Simulation summary

| crystal | symmetry | theory | average distance d_avg from Rh to the 7 nearest atoms [Å] | average distance d_avg from Ir to the 7 nearest atoms [Å] |
|---|---|---|---|---|
| La4Ir3RhAu2 | Cm | DFT (r2SCAN) | 2.850 | 2.847 |